Computed values

* CdGa4P4Se (R3m): PET-OMAD-S (machine-learned potential) volume 21 Å³/atom
* ScPd2Cu (I4/mmm): r²SCAN+SOC energy of formation -0.7 eV/atom